Computed values

## AuHg2 (space group No. 140)
r2SCAN results
spin polarization P of the electric current (P < 0 for minority spin): 0.00 %
smallest principal plasma frequency: 5.36 eV
maximum plasma frequency over all directions: 6.55 eV
ρλ product: 15.1 10⁻¹⁶ Ω m²
ρλ figure of merit along the optimum axis: 13.9 10⁻¹⁶ Ω m²
resistivity–mean free path product along the least favorable axis: 18.0 10⁻¹⁶ Ω m²

## L12 Cu3Au (space group No. 221)
r2SCAN results
spin polarization P of the electric current (P < 0 for minority spin): 0.00 %
smallest principal plasma frequency: 7.58 eV
maximum plasma frequency over all directions: 7.58 eV
ρλ product: 9.4 10⁻¹⁶ Ω m²
ρλ figure of merit along the optimum axis: 9.4 10⁻¹⁶ Ω m²
resistivity–mean free path product along the least favorable axis: 9.4 10⁻¹⁶ Ω m²

## NbS2 (space group No. 12)
r2SCAN results
spin polarization P of the electric current (P < 0 for minority spin): 0.00 %
smallest principal plasma frequency: 1.43 eV
maximum plasma frequency over all directions: 3.78 eV
ρλ product: 28.6 10⁻¹⁶ Ω m²
ρλ figure of merit along the optimum axis: 14.8 10⁻¹⁶ Ω m²
resistivity–mean free path product along the least favorable axis: 69.6 10⁻¹⁶ Ω m²

## CsRb2BaBi4O12 (space group No. 123)
r²SCAN+rVV10 results
spin polarization P of the electric current (P < 0 for minority spin): 0.00 %
rms Fermi velocity: 9.75 10⁵ m/s
smallest principal plasma frequency: 2.73 eV
ρλ product: 59.0 10⁻¹⁶ Ω m²
ρλ figure of merit along the optimum axis: 55.2 10⁻¹⁶ Ω m²
resistivity–mean free path product along the least favorable axis: 68.5 10⁻¹⁶ Ω m²

## Ba2PbSbO6 (space group No. 148)
r²SCAN+rVV10 results
spin polarization P of the electric current (P < 0 for minority spin): 0.00 %
rms Fermi velocity: 6.54 10⁵ m/s
smallest principal plasma frequency: 2.86 eV
ρλ product: 39.9 10⁻¹⁶ Ω m²
ρλ figure of merit along the optimum axis: 39.7 10⁻¹⁶ Ω m²
resistivity–mean free path product along the least favorable axis: 40.0 10⁻¹⁶ Ω m²

## PtTe2 (space group No. 164)
r2SCAN results
spin polarization P of the electric current (P < 0 for minority spin): 0.00 %
smallest principal plasma frequency: 4.12 eV
maximum plasma frequency over all directions: 4.41 eV
ρλ product: 18.7 10⁻¹⁶ Ω m²
ρλ figure of merit along the optimum axis: 18.6 10⁻¹⁶ Ω m²
resistivity–mean free path product along the least favorable axis: 19.1 10⁻¹⁶ Ω m²

## Au3Sn2 (space group No. 166)
r²SCAN+rVV10 results
spin polarization P of the electric current (P < 0 for minority spin): 0.00 %
rms Fermi velocity: 12.26 10⁵ m/s
smallest principal plasma frequency: 7.61 eV
ρλ product: 9.4 10⁻¹⁶ Ω m²
ρλ figure of merit along the optimum axis: 8.9 10⁻¹⁶ Ω m²
resistivity–mean free path product along the least favorable axis: 10.6 10⁻¹⁶ Ω m²

## Sr2PbNbO6 (space group No. 14)
r2SCAN results
spin polarization P of the electric current (P < 0 for minority spin): 0.00 %
smallest principal plasma frequency: 2.42 eV
maximum plasma frequency over all directions: 2.51 eV
ρλ product: 34.3 10⁻¹⁶ Ω m²
ρλ figure of merit along the optimum axis: 33.2 10⁻¹⁶ Ω m²
resistivity–mean free path product along the least favorable axis: 36.2 10⁻¹⁶ Ω m²

## Cu3Se4 (space group No. 166)
r2SCAN results
spin polarization P of the electric current (P < 0 for minority spin): 0.00 %
smallest principal plasma frequency: 2.80 eV
maximum plasma frequency over all directions: 3.39 eV
ρλ product: 16.8 10⁻¹⁶ Ω m²
ρλ figure of merit along the optimum axis: 16.1 10⁻¹⁶ Ω m²
resistivity–mean free path product along the least favorable axis: 18.5 10⁻¹⁶ Ω m²

## HoCoSi (space group No. 62)
r2SCAN results
spin polarization P of the electric current (P < 0 for minority spin): 0.00 %
smallest principal plasma frequency: 1.91 eV
maximum plasma frequency over all directions: 2.54 eV
ρλ product: 22.6 10⁻¹⁶ Ω m²
ρλ figure of merit along the optimum axis: 18.2 10⁻¹⁶ Ω m²
resistivity–mean free path product along the least favorable axis: 29.5 10⁻¹⁶ Ω m²

## LiRhPdSb (space group No. 129)
r2SCAN results
spin polarization P of the electric current (P < 0 for minority spin): 0.00 %
smallest principal plasma frequency: 4.54 eV
maximum plasma frequency over all directions: 6.66 eV
ρλ product: 15.0 10⁻¹⁶ Ω m²
ρλ figure of merit along the optimum axis: 10.4 10⁻¹⁶ Ω m²
resistivity–mean free path product along the least favorable axis: 19.3 10⁻¹⁶ Ω m²

## InSn4 (space group No. 191)
r2SCAN results
spin polarization P of the electric current (P < 0 for minority spin): 0.00 %
smallest principal plasma frequency: 7.86 eV
maximum plasma frequency over all directions: 9.49 eV
ρλ product: 8.9 10⁻¹⁶ Ω m²
ρλ figure of merit along the optimum axis: 7.9 10⁻¹⁶ Ω m²
resistivity–mean free path product along the least favorable axis: 12.0 10⁻¹⁶ Ω m²